First-principles data

| Crystal | Symmetry | Case | Theory | E(ε) − E(0) [meV/atom] | Average in-plane stress (tensile positive) [GPa] |
|---|---|---|---|---|---|
| In3P2As | I-4m2 | -0.8% biaxial strain in the (100) plane | PBEsol | 1.279 | -0.980 |